First-principles data

## TiN/Al₀.₆₇Sc₀.₃₃N/TiN stack in short circuit ((0001)-oriented wurtzite film, Ti-terminated (111) electrodes), 8 cation planes thick, ordered alloy with zigzag chains of the rarer cation, rock-salt TiN strained to fit the film, abrupt single-domain model, polarized from bottom to top, with one N moved from the film's outermost layer into the electrode at the top interface, one per 55 Å², neutral cell
LDA on r2SCAN+rVV10 geometries results
remark: not checked against measurements; the electrode is strained by up to 5.6%
film-to-electrode N transfer energy ΔE: 8.18 eV